DFT-PBEsol gives a NiCuAl2(110) slab (P4/mmm) (6.2 Å film) an average nearest-neighbour interatomic distance of 2.464 Å, a vertical distance between the film's topmost and bottommost nuclei of 4.234 Å and a shortest interatomic distance of 2.383 Å.
DFT-PBE predicts that MgZnO2 (Cm) has an a-axis lattice constant of 11.87 Å, a lattice constant b of 3.303 Å, a length of lattice vector c of 5.677 Å, a D_calc of 4.116 g/cm3, an average nearest-neighbour interatomic distance of 1.989 Å and a conventional unit cell angle β of 118.1 deg.